Computed values

At the PBE level, IrPt3Si4 (Pm) shows a volume per atom of 15.1 Å^3/atom.